First-principles data

With DFT (PBEsol), we obtain for Ag on the Cu site (Ag$_\text{Cu}$) in rhombohedral AlCu [#166] (1/16 substitution) a cell parameter a of 2.764 Å, a length of lattice vector c of 12.26 Å, an average of the 12 shortest interatomic distances from the doping site of 2.729 Å and an atomic volume change ΔΩ/Ω$_{0}$ of 1.312 %.
With r2SCAN+rVV10, we obtain for a (010)-oriented surface of orthorhombic Hf$_{2}$ZrTi$_{2}$N$_{5}$ [#44] (8.8 Å slab) (remark: doubtful: it includes the strain energy of another functional's geometry) a surface energy of 1.85 J m⁻².
Calculations on monoclinic TiIrO$_{4}$ [#14] with DFT (PBEsol) yield a cell parameter a of 4.883 Å, a length of lattice vector b of 4.842 Å, a length of lattice vector c of 4.874 Å, a mass density of 8.765 g/cm^3, an average nearest-neighbor distance of 1.977 Å and a β angle of the conventional unit cell of 91.23 degrees.
With DFT (PBE), we obtain for orthorhombic In$_{2}$GaAs$_{2}$Sb [#44] a volume per atom of 29.7 Å³ per atom.
With r2SCAN meta-GGA, we obtain for a free-standing 2D crystal of rhombohedral MgSiTe₃ [#160] (1L) (remark: doubtful: it includes the strain energy of another functional's geometry) an E$_{form}$ of -0.21 eV per atom.
Calculations on the (0001) surface of trigonal Te [P3121] (13.9 Å film) with MACE-MPA-0 (machine-learned potential) (remark: doubtful) yield a surface energy of 0.27 J m⁻².
With DFT (PBEsol), we obtain for a (100)-oriented surface of Z-phase NbCrN (4.5 Å slab) (remark: doubtful) a density of states within about 0.2 eV of the Fermi energy of 0.840 states/eV per atom.
Calculations on a (111)-oriented surface of antifluorite Li$_{2}$Te (11.3 Å slab) with r2SCAN+D3(BJ) yield an EA of 1.50 eV.
With DFT (PBE), we obtain for a (001)-oriented surface of cubic NaTl [#227] (17.3 Å slab) a work function of 2.97 eV.
With DFT-LDA, we obtain for a neutral Ti vacancy (V$_\text{Ti}$) in rhombohedral Ti$_{2}$CN [#166] (28-atom host supercell) an average outward relaxation of the first-neighbor shell around the defect of 0.073 Å and a max. displacement of host atoms of 0.092 Å.
Calculations on Co on the Al site (Co$_\text{Al}$) in tetragonal Ag$_{2}$AlGaTe$_{4}$ [#82] (1/4 substitution) with PET-OMat-S+D3(BJ) (machine-learned potential) yield a substitution energy E$_{sub}$ of 1.75 eV.
Experimentally, ZnS (phase not stated) has an ionisation energy of 7.5 eV. With DFT (PBEsol), we obtain for a (10$\bar{1}$0)-oriented surface of wurtzite ZnS [#186] (10.0 Å slab) an ionization energy of 6.04 eV.
With DFT (PBEsol), we obtain for the (100) surface of B3Sb2As [Imm2] (3.6 Å film) an ionization energy of 5.03 eV.
With PET-OMat-S (machine-learned potential), we obtain for NaCl-type CsBr a volume per atom of 50.6 Å³ per atom.
With DFT (PBEsol), we obtain for a (100)-oriented surface of orthorhombic InGa$_{2}$P$_{2}$As [#44] (4.0 Å slab) (remark: doubtful: it includes the strain energy of another functional's geometry) a surface energy of 0.58 J m⁻².
With DFT-LDA, we obtain for a (10$\bar{1}$0)-oriented surface of α-Ta$_{2}$C [#164] (13.4 Å slab) a density of states within about 0.2 eV of the Fermi energy of 0.617 states/eV per atom.